Computed values

Q: What does PET-OMAD-S (machine-learned potential) give for Ba2Ru4Ge2AsP [Amm2]?
A: The formation energy per atom is -0.63 eV per atom.

Task: estimate the PBEsol result for HfTi2N [Cmmm].
Answer: formation energy per atom -1.13 eV per atom

Task: estimate the MACE-MPA-0 (machine-learned potential) result for In3AlSb2As2 [Pmm2].
Answer: formation energy per atom -0.19 eV per atom

Q: What does RPA@r2SCAN give for KBaSb [F-43m]?
A: The formation energy per atom is -0.92 eV per atom.

Q: What does rSCAN give for MoCu2 [P6/mmm]?
A: The formation energy per atom is 0.27 eV per atom.

Task: estimate the PET-OMAD-S (machine-learned potential) result for Rh2PdAl3 [P4/mmm].
Answer: formation energy per atom -1.02 eV per atom

Task: estimate the optB88-vdW result for CaWO4 (calcium tungsten oxide) [I4_1/a].
Answer: formation energy per atom -3.02 eV per atom
In experiments on CaWO4 (I41/a), the formation enthalpy is -387 kcal/mol (298 K).

Q: What does r2SCAN+SOC give for MgScHf2N [P4/mmm]?
A: The formation energy per atom is -0.78 eV per atom.

Task: estimate the LDA result for CrRh [Pmma].
Answer: formation energy per atom -0.09 eV per atom

Task: estimate the vdW-DF-cx result for AsTaO4 [Cm] (remark: doubtful: it includes the strain energy of another functional's geometry).
Answer: formation energy per atom -2.12 eV per atom

Q: What does PET-OMAD-S (machine-learned potential) give for BaMgIn2 [Fm-3m]?
A: The formation energy per atom is -0.29 eV per atom.

Q: What does MACE-MPA-0 (machine-learned potential) give for Ba3GaO5 [I4/mcm]?
A: The formation energy per atom is -2.41 eV per atom.

Q: What does HSE06 give for Fr2Na3I2Cl3 [Cm]?
A: The formation energy per atom is -1.77 eV per atom.

Task: estimate the LAK result for TaMoSi4C6 [P3m1] (remark: doubtful: it includes the strain energy of another functional's geometry).
Answer: formation energy per atom 0.03 eV per atom

Q: What does LDA give for CuInSe2 (copper indium diselenide) [P3m1]?
A: The formation energy per atom is -0.36 eV per atom.
Experiment gives CuInSe2 (I-42d) a formation enthalpy of -200 kJ/mol.

Q: What does HSE06 give for ScSnO2 [R-3m] (remark: doubtful: it includes the strain energy of another functional's geometry)?
A: The formation energy per atom is -2.52 eV per atom.

Q: What does optPBE-vdW give for Cd3HgZn2Te6 [Cm]?
A: The formation energy per atom is -0.37 eV per atom.

Task: estimate the PBEsol result for Y2ScInN4 [P4mm].
Answer: formation energy per atom -1.38 eV per atom

Q: What does r2SCAN+SOC give for HfZr2 [I4/mmm]?
A: The formation energy per atom is 0.06 eV per atom.

Task: estimate the WC result for HfZrS3Se [Pm] (remark: doubtful: it includes the strain energy of another functional's geometry).
Answer: formation energy per atom -1.54 eV per atom

Q: What does PBEsol give for Rh3As2 [P-3m1]?
A: The formation energy per atom is -0.31 eV per atom.

Q: What does r²SCAN give for MgCdH2O2F2 [Pm]?
A: The formation energy per atom is -2.14 eV per atom.

Task: estimate the PBEsol result for AgPt2Ga [I4/mmm].
Answer: formation energy per atom -0.33 eV per atom

Q: What does LDA give for SrAg2SiTe4 [I222] (remark: doubtful: it includes the strain energy of another functional's geometry)?
A: The formation energy per atom is -0.39 eV per atom.

Task: estimate the MS-B86bl result for CdPbBi2 [I-42d].
Answer: formation energy per atom 0.12 eV per atom

Task: estimate the PBEsol result for Ge4SeTe3 [Cmmm].
Answer: formation energy per atom -0.12 eV per atom

Q: What does PBEsol give for MgLu2RhO6 [R-3]?
A: The formation energy per atom is -2.51 eV per atom.

Q: What does rev-vdW-DF2 give for Al3PAs2 [P3m1] (remark: doubtful: it includes the strain energy of another functional's geometry)?
A: The formation energy per atom is -0.54 eV per atom.

Task: estimate the r²SCAN result for RbKNaRhH6 [P3m1].
Answer: formation energy per atom -0.41 eV per atom

Task: estimate the PBEsol result for Li4NI [R-3m].
Answer: formation energy per atom -0.72 eV per atom

Task: estimate the HSE06 result for Ta5NbSi4 [P4/m].
Answer: formation energy per atom -0.68 eV per atom

Q: What does rSCAN give for Sc2SbP [P6_3/mmc]?
A: The formation energy per atom is -1.39 eV per atom.